Calculated properties

MgSiO$_3$ (C2/m) was studied in revPBE+D3(BJ), where its reciprocal of the direction-averaged inverse hole effective mass equals 2.686 m₀.